First-principles data

compound  symmetry  method  result
Ti₅NiSn₂  #140  PBEsol  volume 17 Å³ per atom
MnFeO₃  #9  r2SCAN+U  shear modulus 78 GPa; Young's modulus 206 GPa